Simulation summary

compound  symmetry  theory  result
Sn4Se3S3  P2/m  optPBE-vdW  DOS within ~0.4 eV of E_F 0.473 states/eV per atom; ΔE_mix vs. R-3m Sn2Se3 and R-3m Sn2S3 6.739 meV per atom
NbNiPt  C2/c  HSE06  DOS within ~0.4 eV of E_F 0.522 states/eV per atom; Voigt–Reuss–Hill shear modulus 86.30 GPa; E_Hill 231.2 GPa; frequency of the highest optical mode at Γ in the computed cell 275.3 1/cm; Poisson's ratio (Voigt–Reuss–Hill average) 0.340; longitudinal acoustic velocity (polycrystalline average) 5.143 km s⁻¹